According to DFT-PBEsol, NdNiAl2 in Cmcm has a distance from aluminum to the furthest atom in its first coordination sphere of 2.783 Å.

According to DFT-PBEsol, Ti3Co5Al4 in Pmm2 (biaxially strained by +1.5% in the (010) plane) has a distance from aluminum to the furthest atom in its first coordination sphere of 3.318 Å and a perpendicular strain ε_⊥ along the (010) normal of -1.105 %.

According to DFT-HSE06, kyanite (Al2SiO5) in P-1 (+3% [010] uniaxial strain) has a distance from aluminum to the furthest atom in its first coordination sphere of 2.045 Å and an average Poisson strain of -0.563 %.

At the DFT-r2SCAN level, Sr2NiAuAl4 in Amm2 shows a distance from aluminum to the furthest atom in its first coordination sphere of 2.997 Å.

According to DFT-r2SCAN, Y4PtAl3 in Pmm2 has a distance from aluminum to the furthest atom in its first coordination sphere of 3.139 Å.

According to DFT-r2SCAN, FeAlSi2 in Cmcm (+3% [001] uniaxial strain) has a distance from aluminum to the furthest atom in its first coordination sphere of 2.867 Å and an average Poisson strain of -0.680 %.

According to DFT-r2SCAN, Ti2Nb4Mo8AlAg in C2/m (-0.8% [100] uniaxial strain) has a distance from aluminum to the furthest atom in its first coordination sphere of 2.779 Å and an average Poisson strain of 0.268 %.

At the DFT-r2SCAN level, La2Cu2AlGa5 in Amm2 (-2.4% [001] uniaxial strain) shows a distance from aluminum to the furthest atom in its first coordination sphere of 2.657 Å and an average Poisson strain of 0.956 %.

According to DFT-PBEsol, V2Al5Fe in Cmmm has a distance from aluminum to the furthest atom in its first coordination sphere of 2.760 Å.

According to DFT-r2SCAN, Al3Te2Se2 in C2/m (biaxially strained by -0.75% in the (100) plane) has a distance from aluminum to the furthest atom in its first coordination sphere of 2.909 Å and a perpendicular strain ε_⊥ along the (100) normal of 0.396 %.

According to DFT-HSE06, Rb2Al2Se3S in P1 (at 4 GPa) has a distance from aluminum to the furthest atom in its first coordination sphere of 2.372 Å and a volumetric change of -17.03 %.

At the DFT-r2SCAN level, AlBiO3 in C2/m (biaxially strained by +1% in the (001) plane) shows a distance from aluminum to the furthest atom in its first coordination sphere of 1.987 Å and a perpendicular strain ε_⊥ along the (001) normal of -0.931 %.

According to DFT-r2SCAN, WAlO4 in Cmmm (-0.75% [010] uniaxial strain) has a distance from aluminum to the furthest atom in its first coordination sphere of 1.899 Å and an average Poisson strain of 0.164 %.

According to DFT-r2SCAN, In2Ga2AlSb5 in C222_1 has a distance from aluminum to the furthest atom in its first coordination sphere of 2.679 Å.

According to DFT-r2SCAN, β-silver aluminate (+1% [010] uniaxial strain) has a distance from aluminum to the furthest atom in its first coordination sphere of 1.764 Å and an average Poisson strain of -0.405 %.

According to DFT-PBEsol, Hf4Fe4Cu2Rh2AlIn3 in Fmm2 (biaxially strained by -1% in the (001) plane) has a distance from aluminum to the furthest atom in its first coordination sphere of 2.626 Å and a perpendicular strain ε_⊥ along the (001) normal of 1.317 %.